{"formula": "S4 Se2 Sn3", "sg": "No. 12", "case": "-4.5% uniaxial strain along [010], other dimensions held", "xc": "r2SCAN+D3(BJ)", "lowest optical-branch frequency at the BZ center (negative for an imaginary mode) [cm-1]": 51.76}
{"formula": "Mg2SiO4", "sg": "P-3m1", "xc": "DFT-PBEsol", "lowest optical-branch frequency at the BZ center (negative for an imaginary mode) [cm-1]": 145.2, "mean κ_lat (T = 300 K) [W/(m·K)]": 8.476, "lattice thermal conductivity perpendicular to the c axis at 300 K [W/(m·K)]": 5.950, "lattice thermal conductivity κL along c at 300 K [W/(m·K)]": 13.53, "mean κ_lat of the monoisotopic crystal at T = 300 K [W/(m·K)]": 8.629, "measured": "Mg2SiO4 (forsterite, Pnma): thermal conductivity = 3 W/(m K) (ceramic, 298 K), thermal conductivity = 3.3 W/(m K) (ceramic), thermal conductivity = 5.12 W/(m K) (average over directions)"}